## Pca2₁ ZrO2 with Sc on 12.5% and Ta on 12.5% of the cation sites, σ = 0, one Zr24Sc4Ta4O64 SQS supercell, coherent polarization reversal with polar/spacer layer exchange
HSE06 on r2SCAN+rVV10 geometries results
remark: another path to the same state is lower
calculated E_g (at the transition state): 5.7 eV

## monolayer SnS in the SnS-type structure, with +2% strain applied along armchair at constant zigzag lattice parameter, initialized polar and then relaxed
DFT (LDA) results
remark: not checked against measurements
calculated E_g: 1.2 eV

## Mg-doped polar orthorhombic Hf0.5Zr0.5O2 (Pca2₁) with Mg on 3.12% of cation sites and charge-compensating vacancies on 1.56% of O sites, (001) film under 0% biaxial strain, one quasirandom Zr16Hf15MgO63 supercell, lowest of the unconstrained polarization-reversal paths found, 32 f.u. reversed
HSE06 on r2SCAN+rVV10 geometries results
calculated E_g (at the transition state): 5.6 eV

## monoclinic (P21/c) HfO2 with Y on 6.25% of the cation sites and compensating vacancies on 1.56% of the O sites, clamped to the polar phase's (001) plane at -3% biaxial strain, in its own lowest orientation, one quasi-random Hf30Y2O63 cell
r2SCAN+rVV10 results
remark: not checked against measurements
calculated E_g (counting any defect levels): 4.0 eV

## layered hexagonal ZnO doped with 8.33 cat% Cd, held flat, relaxed lattice parameters and positions (zero stress), one Zn44Cd4O48 SQS, no configurational averaging
DFT (LDA) results
remark: the same calculation in HSE06 missed its lab check
calculated E_g (counting any defect levels): 0.9 eV

## 2-QL Ga2Se3 film (α-In2Se3 prototype) with AbBcA–BaCcB stacking and an octahedral–octahedral interface, site letters run upward through the stack, cations lowercase and anions uppercase
HSE06 on r2SCAN+rVV10 geometries results
remark: not checked against measurements
calculated E_g: 1.7 eV

## Ti-doped monoclinic ZrO2 (P21/c) with 6.25% of cation sites substituted, -1% biaxial strain relative to the polar phase's (111) plane, lowest-energy orientation for this phase, one Zr30Ti2O64 SQS cell
r2SCAN+rVV10 results
remark: not checked against measurements; the monoclinic phase is strongly distorted
calculated E_g (counting any defect levels): 3.8 eV

## antipolar orthorhombic (Pbca) ZrO2 doped with 3.12 cat.% Mg, charge-compensated by oxygen vacancies on 1.56% of the O sites, +2% biaxial strain relative to the polar phase's (001) plane, lowest-energy orientation for this phase, one Zr31MgO63 SQS cell
HSE06 on r2SCAN+rVV10 geometries results
remark: not checked against measurements
calculated E_g (counting any defect levels): 5.2 eV

## polar orthorhombic (Pca21) Hf0.5Zr0.5O2 with Si on 6.25% of the cation sites, (111) film at -2% biaxial strain, one quasi-random Hf15Zr15Si2O64 cell
DFT (LDA) results
remark: not checked against measurements
calculated E_g (counting any defect levels): 4.0 eV

## layered hexagonal GaN doped with 16.7 cat% Sc, held flat, relaxed lattice parameters and positions (zero stress), one Ga40Sc8N48 SQS, no configurational averaging
DFT (LDA) results
remark: the same calculation in HSE06 missed its lab check
calculated E_g (counting any defect levels): 1.8 eV

## Ca-Zr co-doped wurtzite AlN with 12.5% Ca and 12.5% Zr on the cation sites, relaxed lattice parameters and positions (zero stress), one Al36Ca6Zr6N48 SQS, no configurational averaging
r2SCAN+rVV10 results
remark: the same calculation in HSE06 missed its lab check
calculated E_g (counting any defect levels): 1.8 eV

## Y-doped wurtzite GaN with Y on 41.7% of cation sites, σ = 0, Ga28Y20N48 SQS (one configuration), homogeneous P reversal, wurtzite → h-BN-like → inverted wurtzite
HSE06 on r2SCAN+rVV10 geometries results
calculated E_g (at the transition state): 2.3 eV

## HfO2:Ce (Pca2₁, Ce on 6.25% of cation sites), uniform cation-plane-crossing switching path through Pbcm (oxygen crosses), (001) film, ε_biax = -3%, one quasirandom Hf30Ce2O64 cell
HSE06 on r2SCAN+rVV10 geometries results
calculated E_g (at the transition state): 4.0 eV

## 4-layer stack of BN in Ab Ca Ab Bc stacking, site letters run upward through the stack, cations lowercase and anions uppercase
HSE06 on r2SCAN+rVV10 geometries results
remark: not checked against measurements
calculated E_g: 5.6 eV

## wurtzite AlN with Zn on 25% of the cation sites and Si on 25% of the cation sites, stress-free, one quasi-random Al24Zn12Si12N48 cell, uniform polarization reversal through the layered hexagonal structure
HSE06 on r2SCAN+rVV10 geometries results
calculated E_g (at the transition state): 2.9 eV

## tetragonal (P42/nmc) Hf0.5Zr0.5O2 doped with 12.5 at.% Ce (cation basis), relaxed lattice parameters and positions (zero stress), one Hf14Zr14Ce4O64 SQS, no configurational averaging
hybrid DFT (HSE06) results
remark: not checked against measurements
calculated E_g (counting any defect levels): 4.2 eV

## Hf0.5Zr0.5O2:Ge (Pca2₁, Ge on 6.25% of cation sites), relaxed lattice parameters and positions (zero stress), one Hf15Zr15Ge2O64 SQS, no configurational averaging
DFT (r2SCAN) results
remark: not checked against measurements
calculated E_g (counting any defect levels): 4.4 eV

## Y-substituted m-phase Hf0.5Zr0.5O2 (P21/c) with an Y cation fraction of 18.8% and a compensating O-vacancy fraction of 4.69%, relaxed lattice parameters and positions (zero stress), one Hf13Zr13Y6O61 SQS, no configurational averaging
HSE06 on r2SCAN+rVV10 geometries results
remark: not checked against measurements
calculated E_g (counting any defect levels): 5.2 eV

## Lu-doped wurtzite AlN with Lu on 8.33% of cation sites, (0001) epitaxial film, 0% biaxial strain, alloy modeled by one Al44Lu4N48 SQS
r2SCAN+rVV10 results
remark: the same calculation in HSE06 missed its lab check
calculated E_g (counting any defect levels): 4.4 eV

## polar orthorhombic (Pca21) HfO2 with Fe on 12.5% of the cation sites and compensating vacancies on 3.12% of the O sites, stress-free, one quasi-random Hf28Fe4O62 cell, uniform polarization reversal through the tetragonal structure
HSE06 on r2SCAN+rVV10 geometries results
calculated E_g (at the transition state): 3.8 eV

## Al-doped polar orthorhombic HfO2 (Pca2₁) with Al on 6.25% of cation sites and charge-compensating vacancies on 1.56% of O sites, (001) epitaxial film, +1% biaxial strain, alloy modeled by one Hf30Al2O63 SQS
DFT-PBEsol results
remark: not checked against measurements
calculated E_g (counting any defect levels): 3.7 eV

## rutile TiO2 with 4 Al for Ti and 2 O vacancies in 8 formula units, lowest arrangement found, stress-free, space group P1
DD-PBE0 on r2SCAN+rVV10 geometries results
remark: not checked against measurements; the rutile cell is probably only metastable
calculated E_g: 4.4 eV

## Fe-substituted m-phase ZrO2 (P21/c) with a Fe cation fraction of 12.5% and a compensating O-vacancy fraction of 3.12%, relaxed lattice parameters and positions (zero stress), one Zr28Fe4O62 SQS, no configurational averaging
hybrid DFT (HSE06) results
remark: not checked against measurements
calculated E_g (counting any defect levels): 3.9 eV

## tetragonal Hf0.25Zr0.75O2 in P42/nmc with non-compensating O vacancies at 6.25% of the O sites, relaxed lattice parameters and positions (zero stress), one Zr24Hf8O60 SQS, no configurational averaging
HSE06 on r2SCAN+rVV10 geometries results
remark: not checked against measurements
calculated E_g (counting any defect levels): 1.5 eV

## Cr-doped wurtzite AlN with Cr on 33.3% of cation sites, relaxed lattice parameters and positions (zero stress), one Al32Cr16N48 SQS, no configurational averaging
DFT (r2SCAN) results
remark: the same calculation in HSE06 missed its lab check; a structure has almost no gap, so the k-mesh may be too coarse
calculated E_g (counting any defect levels): 0.1 eV

## TiO2 anatase, I41/amd phase, (001) film under 50% of the coherent epitaxial strain for LaNiO3
HSE06 on r2SCAN+rVV10 geometries results
remark: not checked against measurements
calculated E_g: 3.6 eV

## Sc-doped polar orthorhombic Hf0.5Zr0.5O2 (Pca2₁) with Sc on 6.25% of cation sites and charge-compensating vacancies on 1.56% of O sites, (111) film with ε_xx = ε_yy = -2% in the film plane, one Hf15Zr15Sc2O63 SQS supercell, homogeneous reversal, former spacer layers carrying the polarization afterwards and former polar layers acting as spacers
HSE06 on r2SCAN+rVV10 geometries results
calculated E_g (at the transition state): 5.4 eV

## 4L WS2 with the stacking sequence AbA/BcB/CaC/AcA, site letters run upward through the stack, cations lowercase and anions uppercase
DFT (LDA) results
remark: not checked against measurements
calculated E_g: 1.0 eV

## rutile TiO2 with 1 Ge for Ti in 8 formula units, (001) film at 0% biaxial strain, space group C2/m
HSE06 on r2SCAN+rVV10 geometries results
remark: not checked against measurements
calculated E_g: 3.5 eV

## tetragonal Hf0.5Zr0.5O2 in P42/nmc with Mo at 12.5% of the cation sites and cation vacancies at 6.25% of the cation sites for charge neutrality, relaxed lattice parameters and positions (zero stress), one Zr14Hf12Mo4O64 SQS, no configurational averaging
DFT (r2SCAN) results
remark: not checked against measurements; the tetragonal cell is distorted, and is tetragonal only on average
calculated E_g (counting any defect levels): 2.5 eV

## Sr-doped polar orthorhombic HfO2 (Pca2₁) with Sr on 3.12% of cation sites and charge-compensating vacancies on 1.56% of O sites, (001) epitaxial film, -1% biaxial strain, alloy modeled by one Hf31SrO63 SQS
r2SCAN+rVV10 results
remark: not checked against measurements
calculated E_g (counting any defect levels): 4.2 eV

## La-doped wurtzite Ga0.75Sc0.25N with La on 16.7% of cation sites, relaxed lattice parameters and positions (zero stress), one Ga28Sc12La8N48 SQS, no configurational averaging
HSE06 on r2SCAN+rVV10 geometries results
remark: this method missed its lab check
calculated E_g (counting any defect levels): 2.8 eV